DFT results

β-Si$_3$N$_4$(0001) with 6.0 NH$_2$/nm² and 6.0 NH/nm², band of the wag of NH2 bonded to Hf and Si (mixed with the skeletal bend at Si bonded to four N; the lower in wavenumber of 2 such; one mode per cell) at the reacting site before the step N-H* + N-Hf(NH2)3* → (N)2Hf(NH2)2* + NH3 (earlier: HfCl4 binds at N-H and loses Cl as HCl, then NH3 replaces the grafted group's Cl with NH2, releasing HCl (three times)), supercell cross-section 1.5 nm² by rev-vdW-DF2 (remark: not checked against measurements; less sure, as it couples to atoms that were held) → infrared intensity (per cell, field normal to the surface) 5.0 km/mol
α-cristobalite SiO2(101) with 4.9 single silanols per nm², band of the bend of OH bonded to Si (mixed with the Si-O stretch of OH bonded to Si; motion of the slab's own bonds; the 2nd highest in wavenumber of 3 such; one mode per cell) at the reacting site before the step Ge-O-H* + Hf(NMe2)4 → Ge-O-Hf(NMe2)3* + HNMe2 (earlier: GeCl4 binds at O-H and loses Cl as HCl, then H2O replaces the grafted group's Cl with OH, releasing HCl (three times)), 1.6 nm² cell by GGA-PBEsol (remark: not checked against measurements) → infrared intensity (per cell, field normal to the surface) 0.6 km/mol
clean (110) surface of molybdenum, band of the rock of CH2 bonded to C and Ru (mixed with the rock of CH3 bonded to C; C-C stretch of CH3 bonded to C; the higher in wavenumber of 2 such; one mode per cell) at the reacting site after the step Ru(dmbd)(CO)3 → Ru(dmbd)(CO)2* + CO* (dmbd = 2,3-dimethylbutadiene), supercell cross-section 1.1 nm² by r2SCAN+rVV10 (remark: not checked against measurements; the product may have lower forms) → infrared intensity (per cell, field normal to the surface) 0.2 km/mol
p(2×2) asymmetric-dimer phase of bare Si(100), band of the skeletal bend at N bonded to two C, Hf and Si (mixed with the skeletal bend at Si bonded to N and three Si; Hf-N stretch of N bonded to two C, Hf and Si; one mode per cell) at the reacting site after the step HfCp(NMe2)3 → Hf(C5H5)(NMe2)2* + NMe2*, supercell cross-section 1.2 nm² by GGA-PBEsol (remark: not checked against measurements; the product may have lower forms; rough, from few k-points) → infrared intensity (per cell, summed over both in-plane directions) 100 km/mol
hydroxylated m-HfO$_2$($\bar{1}$11) with 2.3 terminal and 2.3 bridging OH groups per nm², band of the antisymmetric In-C stretch of CH3 bonded to In (one mode per cell) at the reacting site after the step O-H* + InMe3 → O-InMe2* + CH4, supercell cross-section 1.3 nm² by r2SCAN+rVV10 (remark: not checked against measurements; noisy force constants; the product may have lower forms) → infrared intensity (per cell, field normal to the surface) 0.3 km/mol
amorphous InGaZnO4 with 6.9 OH per nm², band of the bend of OH bonded to Ga and In (the higher in wavenumber of 2 such; one mode per cell) at the reacting site before the step O-H* + Si2Cl6 → O-Si(SiCl3)Cl2* + HCl (SiCl3 = trichlorosilyl), 1.2 nm² cell by GGA-PBEsol (remark: not checked against measurements; one small patch, and a learned potential made the glass; rough, from few k-points) → infrared intensity (per cell, summed over both in-plane directions) 130 km/mol
clean (0001) surface of ruthenium, band of the antisymmetric Ru-O stretch of O bonded to two Ru (one mode per cell) at the reacting site after the step RuO4 → RuO3* + O*, supercell cross-section 1.0 nm² by rev-vdW-DF2 (remark: not checked against measurements; the product may have lower forms) → infrared intensity (per cell, field normal to the surface) 0.9 km/mol